At the r2SCAN+rVV10//rev-vdW-DF2 level, the reaction SiH3F* → SiH2F* + H* on Si-terminated C54-TiSi2(111) (remark: the same calculation in rev-vdW-DF2 missed its lab check; DFT didn't follow the whole path; the saddle is mainly another motion than the bond's breaking) shows a forward barrier E_a,fwd, referenced to the adsorbed reactant of 0.23 eV and an energy of the activated complex relative to the reactant in the gas phase of -0.27 eV. According to rev-vdW-DF2, the surface dissociation step CCHCHC(ad) → 2 CHC(ad) on ruthenium(101̄1) (remark: this method missed its lab check) has a forward barrier E_a,fwd, referenced to the adsorbed reactant of 1.47 eV.